Crystal	Case	Method	Remark	0 K thermochemical limit for the reaction [eV]
gas-phase dissociative electron attachment e⁻ + HfF(NMe2)3 → Hf(NMe2)3⁻ + F	-	ωB97M-V//ωB97X-D3(BJ)	not checked against measurements	7.03
the gas-phase dissociative electron attachment e⁻ + P(NMe2) → P⁻ + NMe2	-	B2GP-PLYP-D3(BJ)//ωB97X-D3(BJ)	not checked against measurements	2.12
dipolar dissociation (DD) channel e⁻ + FeI3 → I⁻ + [FeI2]⁺ + e⁻ (gas phase)	-	B2GP-PLYP-D3(BJ)//ωB97X-D3(BJ)	not checked against measurements; a ground state's spin is unsure	7.46
gas-phase dissociative ionization e⁻ + BH2Et → BHEt + H⁺ + 2 e⁻	-	r2SCAN-D4//ωB97X-D3(BJ)	not checked against measurements	17.82
dissociative ionization of gaseous TiCl(OH)3 by electron impact to give TiCl(OH)2 + OH⁺ + 2 e⁻	-	B2GP-PLYP-D3(BJ)//ωB97X-D3(BJ)	not checked against measurements	17.42
dipolar dissociation (DD) channel e⁻ + SnBr2I → Br⁻ + [SnBrI]⁺ + e⁻ (gas phase)	-	PBE0-D3(BJ)//ωB97X-D3(BJ)	not checked against measurements	7.30
gas-phase dissociative ionization e⁻ + Si(OH)(OtBu)2 → Si(OH)(OtBu) + OtBu⁺ (rearranged) + 2 e⁻	-	B2GP-PLYP-D3(BJ)//ωB97X-D3(BJ)	not checked against measurements	8.82
dissociative electron attachment to gas-phase FeCl yielding Cl⁻ and Fe	-	CCSD(T)//ωB97X-D3(BJ)	not checked against measurements; a ground state's spin is unsure	-0.07
reaction Ni(CO)2(py)(g) + e⁻ → Ni(CO)2⁻(g) + C5H5N(g)	py: pyridine	r2SCAN-D4//ωB97X-D3(BJ)	not checked against measurements; the double hybrid and the other functionals disagree	0.54
gas-phase dissociative electron attachment e⁻ + SiMe3(NiPr2) → SiMe2(NiPr2)⁻ + CH3	-	B2GP-PLYP-D3(BJ)//ωB97X-D3(BJ)	not checked against measurements	2.90
gas-phase ion-pair formation e⁻ + AcOMe → OAc⁻ + CH3⁺ + e⁻	parent molecule: methyl acetate	PBE0-D3(BJ)//ωB97X-D3(BJ)	not checked against measurements	10.51
gas-phase dissociative electron attachment e⁻ + FeCp(SiH3)(CO)2 → FeCp(CO)2 + SiH3⁻	-	r2SCAN-D4//ωB97X-D3(BJ)	not checked against measurements; the double hybrid and the other functionals disagree	1.24
CF2 + F⁺ + 2e⁻ channel in the electron ionization of gas-phase CF3	-	PBE0-D3(BJ)//ωB97X-D3(BJ)	not checked against measurements	21.29
dissociative ionization of gas-phase AsH2Br by electron impact to give AsHBr⁺ + H + 2e⁻	-	PBE0-D3(BJ)//ωB97X-D3(BJ)	not checked against measurements	11.64
dissociative electron attachment to gas-phase SnH2F yielding F⁻ and SnH2	-	B2GP-PLYP-D3(BJ)//ωB97X-D3(BJ)	not checked against measurements	0.48
dissociative ionization of gaseous SiCl2(SH) by electron impact to give SiCl2 + SH⁺ + 2 e⁻	-	r2SCAN-D4//ωB97X-D3(BJ)	not checked against measurements	12.64
gas-phase ion-pair formation e⁻ + FeMe2 → FeMe⁺ + CH3⁻ + e⁻	-	B2GP-PLYP-D3(BJ)//ωB97X-D3(BJ)	not checked against measurements	9.67
dissociative electron attachment to gas-phase CH2FCH2 yielding F⁻ and C2H4	parent molecule: 2-fluoroethyl radical	PBE0-D3(BJ)//ωB97X-D3(BJ)	not checked against measurements	-1.07
the gas-phase dissociative electron attachment e⁻ + PHBr → PH⁻ + Br	-	ωB97M-V//ωB97X-D3(BJ)	not checked against measurements	1.71
gas-phase dissociative electron attachment e⁻ + AsCl2(NHtBu) → AsCl(NHtBu) + Cl⁻	-	ωB97M-V//ωB97X-D3(BJ)	not checked against measurements	-0.25
gas-phase dissociative electron attachment e⁻ + In(O)Me → InO + CH3⁻	-	ωB97M-V//ωB97X-D3(BJ)	not checked against measurements	2.09
the gas-phase dissociative electron attachment e⁻ + B(vinyl)2 → B(vinyl) + C2H3⁻	-	PBE0-D3(BJ)//ωB97X-D3(BJ)	not checked against measurements	3.90
gas-phase ion-pair formation e⁻ + SnMe(NMe2)2 → Sn(NMe2)2⁺ + CH3⁻ + e⁻	-	r2SCAN-D4//ωB97X-D3(BJ)	not checked against measurements	7.94
SiO + F⁺ + 2e⁻ channel in the electron ionization of gas-phase SiOF	-	CCSD(T)//ωB97X-D3(BJ)	not checked against measurements	20.87
the gas-phase ion-pair formation e⁻ + Co(SiCl3)(CO) → Co(SiCl3)⁻ + CO⁺ + e⁻	-	PBE0-D3(BJ)//ωB97X-D3(BJ)	not checked against measurements; a ground state's spin is unsure	13.85
gas-phase dissociative electron attachment e⁻ + Hacac → acac + H⁻	parent molecule: acetylacetone (enol), acac: the neutral radical of the acetylacetonato ligand	CCSD(T)//ωB97X-D3(BJ)	not checked against measurements	3.33
SbF2 + H⁺ + 2e⁻ channel in the electron ionization of gas-phase SbHF2	-	B2GP-PLYP-D3(BJ)//ωB97X-D3(BJ)	not checked against measurements	16.19
gas-phase dissociative electron attachment e⁻ + CoCp(OH2) → Co(OH2) + Cp⁻	-	ωB97M-V//ωB97X-D3(BJ)	not checked against measurements	1.46
the gas-phase dissociative ionization e⁻ + SrF2 → SrF + F⁺ + 2 e⁻	-	CCSD(T)//ωB97X-D3(BJ)	not checked against measurements	23.20
the gas-phase dissociative ionization e⁻ + Nb(NMe2)3 → Nb(NMe2)2⁺ + NMe2 + 2 e⁻	-	B2GP-PLYP-D3(BJ)//ωB97X-D3(BJ)	not checked against measurements	8.97
dissociative ionization of gas-phase BO2 by electron impact to give BO⁺ + O + 2e⁻	-	r2SCAN-D4//ωB97X-D3(BJ)	not checked against measurements	19.07
electron-attachment-induced fragmentation of vapor-phase CHFI into CHI⁻ and neutral F	-	B2GP-PLYP-D3(BJ)//ωB97X-D3(BJ)	not checked against measurements	3.13